Simulation summary

orthorhombic ordered Mg0.5Zn0.5S(001) slab in Pnma, 13.7 Å film | r²SCAN | electron affinity: 3.09 eV
NbS in P3m1, V substituting for Nb, 1 in 18 | MS1 | DOS within ~0.4 eV of EF: 0.603 states/eV per atom